Calculations on $\mathrm{In_{Pd}}$ in CaPd$_2$Zn$_2$ [P4/mbm] (1 in 12) with r2SCAN meta-GGA yield a N(E) within ~0.4 eV of E$_F$ of 0.344 states/eV per atom.
With WC, we obtain for SnGe2SiSe8 [P2] (remark: doubtful: it includes the strain energy of another functional's geometry) a formation enthalpy of -0.27 eV per atom.
With vdW-DF, we obtain for $\mathrm{Hf_{Sc}}$ in CrB-type ScSi [Cmcm] (1 in 14) a N(E) within ~0.4 eV of E$_F$ of 0.534 states/eV per atom.
With DFT-LDA, we obtain for the (010) surface plane of F$_6$SrZn$_2$ [C2/m] (6.0 Å film) a calculated smallest direct gap of 5.044 eV.
Calculations on CrRh3Pt2 [Cm] with PBEsol+DMFT yield a long-time d-shell moment in the paramagnet (maximum over sites) of 0.898 Bohr magnetons, a largest instantaneous d-electron local moment of 2.311 Bohr magnetons and a m*/m$_{band}$ of 1.334.
With HSE06 hybrid DFT, we obtain for $\mathrm{Cu_{Rh}}$ in MnPRh [P31m] (1 in 9) a N(E) within ~0.4 eV of E$_F$ of 0.329 states/eV per atom, a spin polarization near the Fermi level of -12.35 %, a total spin magnetic moment of the cell of 31.79 Bohr magnetons and a largest single-site spin moment (m$_{max}$) of 3.945 Bohr magnetons.
Calculations on Bi$_3$GaS$_3$Te$_3$ [Pm] with DFT-LDA (remark: doubtful: it includes the strain energy of another functional's geometry) yield a formation enthalpy of -0.31 eV per atom.
Calculations on the (010) surface plane of GaLa$_2$Ni$_2$ [C2/c] (5.5 Å film) with GGA-PBEsol yield a surface energy σ of 1.10 J m-2.
Calculations on the (110) surface plane of Bi$_2$In$_3$Sr$_2$ [C2/m] (9.5 Å film) with TM (remark: doubtful: it includes the strain energy of another functional's geometry) yield a surface energy σ of 0.52 J m-2.
With SevenNet-l3i5 (machine-learned potential), we obtain for a neutral Se vacancy (site 2 of 3) in Hf2SSe3 [P3m1] (24-atom cell, from the pure elements) (remark: doubtful: it includes the strain energy of another functional's geometry) a defect formation enthalpy ΔH$_f$ of 3.02 eV.
With r2SCAN meta-GGA, we obtain for Ru2BiO6 [P-31m] a V/N of 12.5 Å³/atom.
Calculations on $\mathrm{Se_{O}}$ in anti-ThCr2Si2-type BiLa$_2$O$_2$ (1 in 10) with MS1 yield a N(E) within ~0.4 eV of E$_F$ of 0.185 states/eV per atom.